compound & space group & system & method & remark & highest phonon wavenumber at q = 0 (without LO–TO splitting) [cm⁻¹] \\
\hline
orthorhombic RbNa$_{2}$P & Pmmn, no. 59 & on the lattice of CsNa2P & HSE06 & without LO-TO splitting & 221 \\
tetragonal Nb$_{2}$Tl & I4/mmm, no. 139 & - & r²SCAN & without LO-TO splitting & 197 \\
orthorhombic Ga$_{3}$P$_{2}$As & Pmn2$_{1}$, no. 31 & - & PBEsol & without LO-TO splitting & 378 \\
monoclinic ordered MoSSe$_{0.5}$Te$_{0.5}$ & Cm, no. 8 & -2% biaxial strain in the (100) plane & HSE06+D3(BJ) & without LO-TO splitting & 469 \\